Simulation summary

a-Ti0.6Zr0.4O2/InGaAs2 interface by r2SCAN with hybrid band edges (remark: a learned potential made the glass; this method failed its lab check) -> electron barrier 1.764 eV, hole barrier 2.683 eV
P21 Te2O5(100) on Pnma Ca2Si(001) by r2SCAN+rVV10 -> work of separation 4.16 J/m², shortest distance across 1.67 Å, interface dipole 4.03 eV